Computed values

With PET-MAD-S 1.6 (machine-learned potential), we obtain for AlTi₄SiN₂ (space group P6̄m2) a cell volume per atom of 12.8 Å³ per atom.